First-principles data

Compound & System & Method & Remark & Result \\
\hline
amorphous indium gallium oxide with an atomic In:Ga ratio of 2:1 & hydroxyl's O at interstitial H (charge +1) & r2SCAN with half a core hole & such values missed their lab check; a learned potential made the glass; some sites include a lasting rearrangement of the glass & O K-edge NEXAFS centroid shift scatter (1σ, N = 33 sites) 0.26 eV; O K-edge NEXAFS centroid shift from the defect-free reference at the same atom, averaged over 7 sites with 2 In nearest neighbors 1.16 eV; 4-site average of the K-edge NEXAFS centroid shift for O bonded to 2 In and 1 Ga, with respect to the same atom in the defect-free cell 1.22 eV; O K-edge NEXAFS centroid shift from the defect-free reference at the same atom, averaged over 11 sites with 3 In nearest neighbors 1.42 eV; 3-site average of the K-edge NEXAFS centroid shift for O bonded to 1 In and 1 Ga, with respect to the same atom in the defect-free cell 1.40 eV; 7-site average of the K-edge NEXAFS centroid shift for O bonded to 1 In and 2 Ga, with respect to the same atom in the defect-free cell 1.33 eV \\
amorphous phase of In-Ga-Zn-O with 2:1:2 cation stoichiometry & hydroxyl's O at interstitial H (charge +1) & r2SCAN with a full core hole & such values missed their lab check; a learned potential made the glass; some sites aren't minima in HSE06; some sites include a lasting rearrangement of the glass & O K-edge NEXAFS centroid shift scatter (1σ, N = 28 sites) 0.24 eV; O K-edge NEXAFS centroid shift from the defect-free reference at the same atom, averaged over 4 sites with 2 In nearest neighbors 0.94 eV; 3-site average of the K-edge NEXAFS centroid shift for O bonded to 2 In and 1 Ga, with respect to the same atom in the defect-free cell 1.14 eV; 6-site average of the K-edge NEXAFS centroid shift for O bonded to 2 In and 1 Zn, with respect to the same atom in the defect-free cell 1.14 eV; 4-site average of the K-edge NEXAFS centroid shift for O bonded to 1 In and 1 Zn, with respect to the same atom in the defect-free cell 0.89 eV; 4-site average of the K-edge NEXAFS centroid shift for O bonded to 1 In and 2 Zn, with respect to the same atom in the defect-free cell 0.71 eV \\